DFT results

DD-r2SCAN run on monoclinic HfO2, Nb_Hf-V_O complex, 4-fold Hf-coordinated O site, mean distance 2.20 Å, total magnetic moment 0 μB for q = +1 and 1 μB for q = 0 (remark: the host also self-traps holes; such values missed their lab check) finished: emission FWHM at 0 K for hole capture in charge state 0 = 0.50 eV
HSE06 run on β-Si3N4, C_Si-H_i complex, total magnetization (μB): 1 for q = -2, 0 for q = -3, metastable minimum for q = -3 (remark: it has rearranged away from the named sites; one charge is never the lowest (negative U); such values missed their lab check) finished: emission FWHM at 0 K for hole capture in charge state -3 = 0.74 eV
HSE06 run on α-quartz SiO2 (P3_221, trigonal), P_Si-V_O complex, total magnetization (μB): 0 for q = +3, 1 for q = +2, metastable minimum for q = +2 (remark: it has rearranged away from the named sites; the pair isn't bound at some charges; an unsure charge correction; such values missed their lab check) finished: emission FWHM at 0 K for hole capture in charge state +2 = 0.70 eV
DD-r2SCAN run on wurtzite GaN (P6_3mc, hexagonal), Ta_Ga, total magnetization (μB): 0 for q = +2, 1 for q = +1 (remark: such values missed their lab check) finished: emission FWHM at 0 K for hole capture in charge state +1 = 0.44 eV